Calculations on intermetallic Fe2CoCu (110) (No. 47) (4.0 Å slab) with LDA yield a mean distance to the nearest neighbour of 2.331 Å, a distance between the film's outermost nuclei of 2.425 Å and a shortest distance between two atoms of 2.295 Å. Calculations on Y2ScInN4 (yttrium scandium indium nitride) (No. 166) with LDA yield a mean electron effective mass of 0.39 m_e. Calculations on β-BaZn2As2 (101) (11.7 Å slab) with PBEsol yield a surface energy of 0.64 J/m2. With HSE06@PBE, we obtain for a nanosheet of 2H-WTe2 (1L) an electron affinity of 3.18 eV. Calculations on ordered W0.5Mo0.5O3 (No. 74) with PET-OMat-S (machine-learned potential) yield a volume of 14.3 Å³/atom. With r2SCAN+rVV10, we obtain for In (0001) (No. 194) (13.8 Å slab) a density of states within about 0.2 eV of the Fermi level of 0.504 states/eV per atom. Calculations on a nanosheet of As (No. 64) (1L) with r2SCAN+D4 yield an ionization energy of 4.90 eV. Calculations on bcc Fe (110) (11.9 Å slab) with RPBE yield a net magnetic moment of 2.30 μB/atom. Calculations on diamond-cubic Ge with PET-OMAD-S (machine-learned potential) yield a bulk modulus of 63 GPa. When it is measured, the bulk modulus is 75 GPa (4-coordinated). Calculations on Mg2SnSiN4 (100) (No. 82) (11.8 Å slab) with HSE06@PBE yield an ionization energy of 5.86 eV. Calculations on a neutral missing zirconium atom (V(Zr)) in ordered Hf0.5Zr0.5O2 (No. 115) (24-site supercell, all Δμ = 0 relative to the elemental phases) with SevenNet-0 (machine-learned potential) yield a formation energy of 15.32 eV. With HSE06@PBE, we obtain for ordered Si0.5Sn0.5 (No. 186) a calculated band gap of 0.68 eV. Calculations on chalcopyrite BeSnAs2 (110) (15.8 Å slab) with PBEsol+D3(BJ) (remark: doubtful: it includes the strain energy of another functional's geometry) yield a surface energy of 1.14 J/m2. With PBEsol, we obtain for a neutral missing antimony atom (V(Sb)) in Sr2SbCl (No. 156) (36-site supercell, all Δμ = 0 relative to the elemental phases) a formation energy of 3.16 eV. Calculations on a neutral missing gallium atom (V(Ga)) in intermetallic SrGa2 (No. 191) (supercell of 24 atoms, under gallium-rich conditions) with rev-vdW-DF2 (remark: doubtful: it includes the strain energy of another functional's geometry) yield a formation energy of 1.55 eV. With r2SCAN, we obtain for a (100) surface slab of IrSi (iridium silicide) (~8 Å thick, outermost Si replaced by Cu) a work function of 4.91 eV. With PBE, we obtain for AuGaSTe (No. 160) a density of states within about 0.2 eV of the Fermi level of 0.130 states/eV per atom. With LDA, we obtain for 1T-SnS2 a calculated smallest direct gap of 1.606 eV. In the lab, it shows a smallest direct gap of 2.88 eV (CdI2 type, single crystal, forbidden direct transitions, optical absorption). With PBEsol, we obtain for the (110) face of V2HfSi (vanadium hafnium silicide) (No. 225) (8.6 Å slab) (remark: doubtful) a surface energy of 1.89 J/m2. With rev-vdW-DF2, we obtain for SnGeSb4S8 (Cm) a mean distance from S to its 3 nearest neighbours of 2.707 Å. Calculations on neutral oxygen in an interstitial position (O(i)) in ScTaC2 (scandium tantalum carbide) (No. 166) (28-site supercell, all Δμ = 0 relative to the elemental phases) with MACE-MPA-0 (machine-learned potential) yield a formation energy of -0.18 eV. Calculations on the (110) face of InN (indium nitride) (No. 216) (7.1 Å slab) with r2SCAN yield an electron affinity of 4.61 eV. When InN (P63mc) is measured, the electron affinity is 5.7 eV. Calculations on intermetallic RuCo (No. 164) with PBE yield a volume of 12.5 Å³/atom. Calculations on the (11-20) surface of Al2GaP2As (P3m1) (3.9 Å film) with r2SCAN yield an ionization energy of 6.02 eV.